Task: estimate the r2SCAN result for the 197Au Mössbauer spectrum of CaAu4Zn2 (I4/mmm).
Answer: quadrupole splitting (Au) 1.70 mm/s, field gradient Vzz (Au) 16.0 ×10²¹ V/m² and field gradient's asymmetry (Au) 0.19

Q: What does r2SCAN + SOC give for orthorhombic Sc2GeS4 (Pnma)?
A: The undoped conductivity over relaxation time (a, 600 K) is 5.7e-06 ×10¹⁸ per Ω m s, the undoped conductivity over relaxation time (b, 600 K) is 1.5e-05 ×10¹⁸ per Ω m s and the undoped conductivity over relaxation time (c, 600 K) is 8.5e-06 ×10¹⁸ per Ω m s.

Task: estimate the r2SCAN result for hexagonal Al5Ba4 (P63/mmc).
Answer: volume 32.1 Å³ per atom

Q: What does r2SCAN give for the 197Au Mössbauer spectrum of Cu2AuF6 (C2/c)?
A: The quadrupole splitting (Au) is 0.25 mm/s, the field gradient Vzz (Au) is 2.21 ×10²¹ V/m² and the field gradient's asymmetry (Au) is 0.68.

Q: What does r2SCAN + SOC give for rhombohedral AuPd2Fe (R3m)?
A: The magnetic anisotropy constant is -0.14 MJ/m³ and the magnetic anisotropy energy is -0.054 meV per magnetic atom.

Task: estimate the HSE06 result for K2ErBiTe4 (P2/m) (remark: 4f levels left out).
Answer: calculated band gap with spin-orbit coupling 1.51 eV and calculated least direct gap with spin-orbit coupling 1.53 eV

Task: estimate the r2SCAN+rVV10 with HSE06 band edges result for SnO2(100)/trigonal SiO2(10-10).
Answer: valence offset (film less substrate) 0.46 eV and conduction offset (film less substrate) -4.55 eV

Task: estimate the r2SCAN + SOC result for tetragonal IrCr3V4 (P4/mmm).
Answer: magnetic anisotropy constant 0.72 MJ/m³ and magnetic anisotropy energy 0.066 meV per magnetic atom

Task: estimate the r2SCAN result for BiNp2N2 (I4/mmm).
Answer: nearest neighbours (Np–N) 2.25 Å and nearest neighbours (Bi–Np) 3.57 Å

Q: What does G0W0 from PBE give for orthorhombic CoHoO3 (Pnma) (after r2SCAN+U structural relaxation) (remark: 4f levels left out)?
A: The calculated least direct gap is 0.87 eV.

Q: What does GW (G0W0 from r2SCAN) give for monoclinic HgCu2SiSeS3 (Cm)?
A: The calculated least direct gap is 1.34 eV, the calculated band gap with spin-orbit coupling is 1.34 eV and the calculated least direct gap with spin-orbit coupling is 1.34 eV.

Task: estimate the r2SCAN+rVV10 result for orthorhombic BiLa6As4 (Cmcm).
Answer: net moment 0.00 μB per atom

Task: estimate the GW (G0W0 from r2SCAN) result for tetragonal BeCu2GeS4 (I-42m).
Answer: calculated least direct gap 1.70 eV, calculated band gap with spin-orbit coupling 1.64 eV and calculated least direct gap with spin-orbit coupling 1.68 eV

Task: estimate the r2SCAN + SOC result for rhombohedral Ti3CrAg3S8 (R-3m).
Answer: magnetic anisotropy constant 0.010 MJ/m³ and magnetic anisotropy energy 0.017 meV per magnetic atom

Q: What does r2SCAN give for Au-197 Mossbauer data on hexagonal AuTi4GeN2 (P-6m2)?
A: The quadrupole splitting (Au) is -3.43 mm/s, the field gradient Vzz (Au) is -32.4 ×10²¹ V/m² and the field gradient's asymmetry (Au) is 0.00.

Q: What does r2SCAN+rVV10 with HSE06 band edges give for BeSe(110)/Bi4Ge3O12(110)?
A: The conduction offset (film less substrate) is 0.56 eV.

Q: What does r2SCAN+rVV10 with HSE06 band edges give for tetragonal BaTiO3(110)/SrCN2(01-12)?
A: The valence offset (film less substrate) is -0.50 eV and the conduction offset (film less substrate) is -1.63 eV.

Q: What does r2SCAN give for the 193Ir Mössbauer spectrum of Ca2Co3Ir2B4 (Fmmm)?
A: The quadrupole splitting (Ir) is 3.62 mm/s, the field gradient Vzz (Ir) is 23.4 ×10²¹ V/m² and the field gradient's asymmetry (Ir) is 0.17.

Task: estimate the r2SCAN+rVV10 result for monoclinic AlGa2AsTe3 (Cm).
Answer: rms displacement at 298 K (Ga, a) 0.106 Å, rms displacement at 298 K (Ga, b) 0.110 Å, rms displacement at 298 K (Ga, c) 0.111 Å, rms displacement at 298 K (Al, a) 0.105 Å, rms displacement at 298 K (Al, b) 0.108 Å and rms displacement at 298 K (Al, c) 0.102 Å

Q: What does r2SCAN+rVV10 give for I41md NbP(001) on F-43m AlSb(110)?
A: The interface dipole is 0.00 eV.

Q: What does G0W0 from r2SCAN give for Rb2Cu2TiS4 (P42/mcm) (on the r2SCAN structure)?
A: The calculated least direct gap is 3.25 eV.

Q: What does r2SCAN+rVV10 shifted to the HSE06 gap give for triclinic C28H14F10N4 (P-1)?
A: The Abbe number is 7.9.

Task: estimate the r2SCAN result for Sc5Co2IrIn2 (P4/mbm).
Answer: field gradient Vzz (Ir) -12.5 ×10²¹ V/m² and field gradient's asymmetry (Ir) 0.03

Task: estimate the r2SCAN with HSE06 band edges result for substitutional Cl on the O site in cubic TiBi12O20 (I23) (Wyckoff site 8c, atomic coordinates 0.19, 0.19, 0.19).
Answer: unpaired electrons (charge +1) 0.00, unpaired electrons (charge 0) 1 and unpaired electrons (charge -1) 0.00